Calculated properties

| Compound | System | Functional | Remark | Transition level above valence band of 4H-SiC (0/-1) [eV] |
|---|---|---|---|---|
| H interstitial near the nitrided SiO$_2$/4H-SiC interface on the polar faces | 3.5 Å into the amorphous SiO2 from interface 1, the Si face, (0001), of 4H-SiC against nitrided SiO2, bonded to 1 C at charge +1, bonded to 1 Si at charge -1 | r2SCAN meta-GGA | one site in one model; a metastable level in HSE06; its depth differs with its charge; the same calculation in HSE06 missed its lab check | 0.81 |